First-principles data

[r2SCAN+D3(BJ)] VNbO4 in Pmma, no. 51: net magnetic moment = 0.33 μB/atom
[DFT-PBEsol] FeZn2 in I41/amd, (001) surface, 5.4 Å film: net magnetic moment = 0.72 μB/atom
[DFT-PBEsol] PdNi5(11-20) surface in P-6m2, no. 187, 3.8 Å film: net magnetic moment = 0.69 μB/atom
[optPBE-vdW] CoPd4Al5 in P4/mmm, no. 123: net magnetic moment = 0.05 μB/atom
[DFT-r2SCAN] Rb2MnCu2Te4(001) surface in C2/m, no. 12, 9.6 Å film: net magnetic moment = 0.42 μB/atom
[DFT-r2SCAN] Mn2Fe5Co in R3m, (11-20) surface, 6.0 Å film: net magnetic moment = 2.96 μB/atom
[DFT-r2SCAN] La2CrAl3 in P63/mmc, (10-10) surface, 4.9 Å film: net magnetic moment = 0.49 μB/atom
[DFT-r2SCAN] CrTi2Te4 in C2/m, (110) surface, 3.6 Å film: net magnetic moment = 0.86 μB/atom
[DFT-HSE06] FePt4Pd, slab model of the (101) surface, about 11 Å thick: net magnetic moment = 0.89 μB/atom
[DFT-PBEsol] L12 MnPd3(111) surface, 8.9 Å film: net magnetic moment = 1.18 μB/atom
[DFT-PBEsol] Fe4Ir(110) surface in I4/m, no. 87, 13.7 Å film: net magnetic moment = 2.15 μB/atom
[DFT-r2SCAN] RbRuF6, slab model of the (11-20) surface, about 8 Å thick, with Cl for the outermost F: net magnetic moment = 0.38 μB/atom